* freestanding (111)-oriented ZrO$_2$ thin film 2 cation layers thick, cut from the ferroelectric orthorhombic Pca2_1 phase, polar axis along c, bare slab, optimized in-plane lattice constants, areas and face labels from the as-cut cell and its polarization: one-shot HSE06 on r²SCAN+rVV10 orbitals and geometries (remark: not checked against measurements; the film left that phase as it relaxed, and what it became depends on the search) slab energy in excess of the bulk crystal divided by the total area of both surfaces 0.795 J m-2, ΔE$_{tot}$ w.r.t. the bulk P21/c phase 630.0 meV per cation